Calculated properties

PET-OMat-S (machine-learned potential) gives delafossite CuInO2 in R-3m (-3% biaxial strain in the (0001) plane, other dimensions held) an energy relative to the unstrained cell of 19.78 meV/atom and a mean in-plane stress, positive in tension of -7.906 GPa. PET-MAD-S 1.6 (machine-learned potential) gives NbMoN₂ in P-3m1 (biaxially strained by +2% in the (10-10) plane) an energy relative to the unstrained cell of 15.24 meV/atom and a mean in-plane stress, positive in tension of 11.86 GPa. DFT-LDA gives GaBPSb in P3m1 (biaxially strained by +1.6% in the (10-10) plane) an energy relative to the unstrained cell of 6.726 meV/atom and a mean in-plane stress, positive in tension of 3.546 GPa. r2SCAN meta-GGA predicts that A15 Nb₃Ir (biaxially strained by -2.4% in the (001) plane) has an energy relative to the unstrained cell of 33.54 meV/atom and a mean in-plane stress, positive in tension of -13.23 GPa. MACE-MPA-0 (machine-learned potential) predicts that CoCu in P3m1 (under biaxial strain of +1.5% in the (0001) plane, other dimensions fixed) has an energy relative to the unstrained cell of 6.269 meV/atom and a mean in-plane stress, positive in tension of 5.605 GPa. DFT (PBEsol) gives Sr₂HfTiO₆ in Amm2 (biaxially strained by +3% in the (001) plane) an energy relative to the unstrained cell of 21.84 meV/atom and a mean in-plane stress, positive in tension of 8.612 GPa. PET-OMat-S (machine-learned potential) predicts that Ga2TeS in Ima2 (-1.5% biaxial strain in the (001) plane) has an energy relative to the unstrained cell of 1.565 meV/atom and a mean in-plane stress, positive in tension of -0.572 GPa. DFT (PBEsol) predicts that Ti₂ZrSnO₈ in I-4 (-1.2% uniaxial strain parallel to [001]) has an energy relative to the unstrained cell of 1.201 meV/atom and a uniaxial stress, positive in tension of -2.678 GPa. CHGNet 0.3.0 (machine-learned potential) gives a two-dimensional crystal of BiSbTe₃ (uniaxial strain of -0.75% in the sheet plane, transverse to the shortest primitive vector) an energy relative to the unstrained cell of 0.088 meV/atom and a uniaxial stress, positive in tension of -0.119 N/m. PET-OMat-S (machine-learned potential) gives zinc-blende InAs in F-43m (+2% biaxial strain in the (001) plane, other dimensions held) an energy relative to the unstrained cell of 7.748 meV/atom and a mean in-plane stress, positive in tension of 1.969 GPa. PET-OMat-S (machine-learned potential) gives Ba2CoSi2O7 in P-421m (+4.5% shear strain between [110] and [001]) an energy relative to the unstrained cell of 3.963 meV/atom and a shear stress of 1.766 GPa. SevenNet-0 (machine-learned potential) predicts that Sn₃GeSi₂N₈ in Pm (biaxially strained by +1.6% in the (010) plane) has an energy relative to the unstrained cell of 6.443 meV/atom and a mean in-plane stress, positive in tension of 4.503 GPa. SevenNet-l3i5 (machine-learned potential) predicts that Sr2TiMnO6 in P4/mmm (+1.6% biaxial strain in the (001) plane, other dimensions held) (remark: not the ground state) has an energy relative to the unstrained cell of 5.697 meV/atom and a mean in-plane stress, positive in tension of 4.644 GPa. DFT (PBEsol) predicts that Cd₃F₂Br₂Cl₂ in Fmmm (+1% uniaxial strain parallel to [010]) has an energy relative to the unstrained cell of 0.343 meV/atom and a uniaxial stress, positive in tension of 0.386 GPa. DFT (PBEsol) gives Co₂Pd in Immm (biaxially strained by +3% in the (001) plane) (remark: doubtful) an energy relative to the unstrained cell of 22.33 meV/atom. PET-OMat-S (machine-learned potential) gives KCO₂ in Pbam (sheared by +4.5% between the [010] and [001] axes) an energy relative to the unstrained cell of 0.630 meV/atom and a shear stress of 0.312 GPa. PET-OMAD-S (machine-learned potential) gives ZrMoO₄ in P2₁ (+3% uniaxial strain parallel to [001]) an energy relative to the unstrained cell of 5.269 meV/atom and a uniaxial stress, positive in tension of 4.596 GPa. r2SCAN meta-GGA gives Nb₂WMo₂ in R-3m (biaxially strained by -1% in the (0001) plane) (remark: doubtful) an energy relative to the unstrained cell of 3.142 meV/atom. DFT (PBEsol) gives SnGe₃Te₄ in R-3m (under biaxial strain of +2.4% in the (10-10) plane, other dimensions fixed) an energy relative to the unstrained cell of 11.92 meV/atom and a mean in-plane stress, positive in tension of 2.865 GPa. DFT (PBE) predicts that t-ZrO₂ (sheared by +1.12% between the [110] and [001] axes) has an energy relative to the unstrained cell of 0.062 meV/atom and a shear stress of 0.155 GPa. SevenNet-0 (machine-learned potential) gives ZrW₂MoN₄ in P2/m (+1.6% uniaxial strain parallel to [100]) an energy relative to the unstrained cell of 2.778 meV/atom and a uniaxial stress, positive in tension of 5.228 GPa. DFT (PBE) gives CdHgS₂ in R3m (biaxially strained by +2.4% in the (0001) plane) an energy relative to the unstrained cell of 8.093 meV/atom and a mean in-plane stress, positive in tension of 2.105 GPa. SevenNet-0 (machine-learned potential) predicts that KBaZrNbO₆ in F-43m (biaxially strained by +1.6% in the (001) plane) has an energy relative to the unstrained cell of 7.741 meV/atom and a mean in-plane stress, positive in tension of 5.209 GPa. DFT (PBEsol) gives glaserite-type K3NaSe2O8 in P-3m1 (+3% uniaxial strain along [1-100], other dimensions held) an energy relative to the unstrained cell of 2.285 meV/atom and a uniaxial stress, positive in tension of 1.453 GPa. PET-OMat-S (machine-learned potential) gives orthorhombic tridymite (SiO2) in C2221 (-1.6% biaxial strain in the (100) plane) an energy relative to the unstrained cell of 2.436 meV/atom and a mean in-plane stress, positive in tension of -1.567 GPa. PET-OMAD-S (machine-learned potential) predicts that AgAl in R-3m (biaxially strained by +2.4% in the (0001) plane) has an energy relative to the unstrained cell of 13.04 meV/atom and a mean in-plane stress, positive in tension of 4.395 GPa. EAM (force field) gives CuAl₇ in C2/m (biaxially strained by -3.6% in the (001) plane) an energy relative to the unstrained cell of 33.81 meV/atom and a mean in-plane stress, positive in tension of -10.21 GPa. GFN1-xTB (tight binding) predicts that wurtzite GaN in P63mc (+2% biaxial strain in the (0001) plane) has an energy relative to the unstrained cell of 6.670 meV/atom and a mean in-plane stress, positive in tension of 3.982 GPa. SCAN gives CdSe in Fm-3m (+3.6% uniaxial strain parallel to [111]) an energy relative to the unstrained cell of 7.653 meV/atom and a uniaxial stress, positive in tension of 3.107 GPa. PET-OMat-S (machine-learned potential) gives wurtzite InN in P63mc (+1.5% uniaxial strain along [1-100], other dimensions held) an energy relative to the unstrained cell of 2.160 meV/atom and a uniaxial stress, positive in tension of 2.842 GPa. SevenNet-0 (machine-learned potential) gives Ba₂H₃NO₆ in P-62m (biaxially strained by +1.2% in the (0001) plane) an energy relative to the unstrained cell of 1.219 meV/atom and a mean in-plane stress, positive in tension of 1.151 GPa. GFN1-xTB (tight binding) predicts that Ga₃Al₄P₂As₅ in Cm (under biaxial strain of -3% in the (010) plane, other dimensions fixed) has an energy relative to the unstrained cell of 20.75 meV/atom and a mean in-plane stress, positive in tension of -5.331 GPa.